Calculated properties

1. BeZnSe2 (I-42d): GGA-PBEsol (remark: doubtful: two programs disagree under PBEsol) lattice thermal conductivity in the c direction at 300 K 17.31 W/m·K
2. tetragonal Cu5Sn2 (P4/mmm, #123): GGA-PBEsol formation enthalpy 0.09 eV per atom
3. Cu4AlGaS6 (Cm), -1.2% biaxial strain in the (001) plane: r²SCAN frequency of the lowest Γ-point optical mode (negative values denote imaginary frequencies) 73.15 cm⁻¹
4. orthorhombic In4AlP4As (Imm2, #44): GGA-PBEsol longitudinal wave velocity of the polycrystalline aggregate 4.955 km s⁻¹, polycrystalline transverse sound velocity 2.699 km s⁻¹, elastic-constant Debye temperature T_D 307.2 K
5. tetragonal BaSiN2 (I-42d, #122), +2.4% biaxial strain in the (110) plane: r²SCAN (remark: without LO-TO splitting) maximum zone-center phonon frequency (no LO-TO splitting) 986 cm⁻¹
6. monoclinic Li2Mg2InGaO6 (C2, #5): HSE formation enthalpy -2.18 eV per atom
7. orthorhombic Ta2Nb3 (Fmmm, #69): MACE-MPA-0 (machine-learned potential) K_0 177 GPa
8. SrHfO3 (Cmcm), +1% biaxial strain in the (001) plane: PET-MAD-S 1.6+D3(BJ) (machine-learned potential) strain-induced change in total energy 2.619 meV per atom, average in-plane stress (tensile positive) 3.105 GPa
9. LuScCu2O4 (P-3m1): LDA+U (remark: doubtful) hole effective mass (harmonic mean over directions) 5.388 m_0
10. rhombohedral In3Ga2N5 (R3m, #160): HSE calculated band gap E_g 0.99 eV
11. trigonal Fe2Co3Sn (P-3m1, #164), on the lattice of Fe2Co3Ge: r²SCAN DOS within ~0.2 eV of E_F 0.337 states/eV per atom, spin polarization near E_F -16.64 %, maximum site-projected spin moment 3.106 μ_B
12. Cu4SnSb (R-3m): PET-OMAD-S (machine-learned potential) volume 16.5 A^3/atom
13. Be4Te3O (P-43m): r²SCANh volume 17.6 A^3/atom
14. trigonal Ga2AlN2As (P3m1, #156), on the lattice of Ga2AlN2P: vdW-DF-cx DOS within ~0.2 eV of E_F 0.167 states/eV per atom
15. rhombohedral Ac2SH4 (R-3m, #166): DSH calculated minimum direct band gap 4.101 eV
16. trigonal Zr2SnPtSe8 (P3m1, #156), +2% biaxial strain in the (0001) plane: r²SCAN+D3(BJ) frequency of the lowest Γ-point optical mode (negative values denote imaginary frequencies) 16.64 cm⁻¹